Computed values

baddeleyite-type hafnia, Li replacing Hf (Li_{Hf}), charge -2, spin 1/2, about C1 symmetry, nucleus: Hf with 7 O at 2.04 to 2.22 Å, 2.21 Å from the atom with the most spin / DD-PBE0 on HSE06 geometries (remark: this charge is never the stable one; the isotropic part lacks core polarization) / ¹⁷⁷Hf Fermi contact hyperfine interaction: -17.3 MHz / b(¹⁷⁷Hf) in A∥ = a + 2b: -0.73 MHz